Computed values

[PBEsol ΔSCF on r2SCAN geometries] orthorhombic-phase Hf0.5Zr0.5O2 with TiN(111) top and bottom electrodes and 5.6 O atoms added per nm², Ti atom (bonded to 6 N at 2.11 to 2.16 Å; 2.3 Å into the electrode from the electrode's outer plane that the polarization points towards) in a stack (remark: atoms' shifts narrowly missed their lab check; one small model of the interface; the oxide has a head-to-head domain wall): Ti 2p3/2 CEBE (zero at E_F, scale calibrated to one measured line) = 455.58 eV, ΔBE (Ti 2p, vs. electrode-interior mean) = -0.01 eV, initial-state shift ΔE_B of the Ti 2p level relative to its mean in the interior of the electrode = -0.01 eV, total minus initial-state Ti 2p core-level shift, both referenced to the mean line inside the electrode = 0.00 eV
[r2SCAN ΔSCF on r2SCAN+rVV10 geometries] hydroxylated anatase TiO2(001) surface (4.7 terminal OH/nm²), Ti atom (in C6H15O3Ti; bonded to 3 O, and to 2 O of the surface) of the adsorbed product of the step O-Ti(OiPr)3* + H2O → O-Ti(OH)(OiPr)2* + iPrOH (earlier: Ti(OiPr)4 binds at O-H and loses OiPr as iPrOH), coverage = 0.78/nm2 (remark: its lab check passed, but had no case like this; the real surface's full reconstruction is left out; its calibration, in a metal, may not carry over; the product may have lower forms; less sure for a transition metal in a compound): Ti 2p3/2 BE (vs. E_vac of the adsorbate-free surface, one-point calibration to experiment) = 463.03 eV
[LAK ΔSCF on r2SCAN geometries] amorphous HfO2 and amorphous SiO2 between TiN(001) electrodes with 1.7 more O per nm², Ti atom (bonded to 6 N at 1.88 to 2.41 Å; bonded to the added N; 0.3 Å outside the electrode's outer plane against the amorphous HfO2) at interstitial N (2.1 Å into the amorphous HfO2 from the electrode's outer plane) in a stack (remark: atoms' shifts narrowly missed their lab check; one small model of the interface; includes a wider rearrangement of the stack): Ti 2p3/2 CEBE (zero at E_F, scale calibrated to one measured line) = 455.74 eV, Ti 2p core-level shift relative to the mean binding energy inside the defect-free electrode = 0.74 eV
[r2SCAN ΔSCF on r2SCAN+rVV10 geometries] pristine C54 TiSi2(001), surface Ti atom (bonded to 2 H and 8 Si, and to C of the adsorbate; level with the adsorbate-free surface's top heavy atom) beside intact adsorbed Pt(MeCp)Me3, coverage = 0.64/nm2 (remark: its lab check passed, but had no case like this; the thin slab distorts; the surface is metastable, as it has a lower form; partly dissociated, with a bond stretched by over 18%; its calibration, in a metal, may not carry over; at best metastable, as a reacted form is lower): titanium 2p3/2 electron binding energy below the Fermi level after calibration against a single experimental peak = 454.02 eV
[RPBE ΔSCF on r2SCAN+rVV10 geometries] TiN(100) (clean surface), surface Ti atom (bonded to 5 N, and to F of the adsorbate; 0.1 Å below the adsorbate-free surface's top heavy atom) beside reacted hexafluorobutadiene (split into C4F5 (on Ti) and F (on Ti)), coverage = 0.86/nm2 (remark: its lab check passed, but had no case like this; its calibration, in a metal, may not carry over; other products may be lower): titanium 2p3/2 electron binding energy below the Fermi level after calibration against a single experimental peak = 454.93 eV
[LAK ΔSCF on r2SCAN geometries] amorphous HfO2 film with TiN(001) top and bottom electrodes and 5.2 × 10¹⁴ cm⁻² of extra oxygen, added Ti atom (bonded to 6 O at 1.80 to 2.42 Å; 2.6 Å into the amorphous HfO2 from the electrode's outer plane) at Ti on Hf's site (2.6 Å into the amorphous HfO2 from the electrode's outer plane) in a stack (remark: atoms' shifts narrowly missed their lab check; one small model of the interface; the stack has a lower, rebuilt form; a final state screened by an electron from the metal, up to 1 eV under the poorly screened one): Ti 2p3/2 CEBE (zero at E_F, scale calibrated to one measured line) = 457.04 eV, Ti 2p core-level shift relative to the mean binding energy inside the defect-free electrode = 2.12 eV
[PBEsol ΔSCF on r2SCAN+rVV10 geometries] bare RuAl(110), Ti atom (bonded to 4 Cl, and to Ru of the surface) of intact adsorbed TiCl4, coverage 1.00 per nm² (remark: its lab check passed, but had no case like this; partly dissociated, with a bond stretched by over 18%; its calibration, in a metal, may not carry over; at best metastable, as a reacted form is lower; less sure for a transition metal in a compound): titanium 2p3/2 electron binding energy below the Fermi level after calibration against a single experimental peak = 454.64 eV
[HSE06 ΔSCF on r2SCAN+rVV10 geometries] hydroxylated α-Al2O3(0001) surface with 15.3 bridging OH groups per nm², Ti atom (in C9H21O3Ti; bonded to 3 O, and to 3 O of the surface) of the adsorbed product of the step O-H* + Ti(OiPr)4 → O-Ti(OiPr)3* + iPrOH, coverage = 0.73/nm2 (remark: its lab check passed, but had no case like this; its calibration, in a metal, may not carry over; the product may have lower forms; less sure for a transition metal in a compound): Ti 2p3/2 BE (vs. E_vac of the adsorbate-free surface, one-point calibration to experiment) = 461.58 eV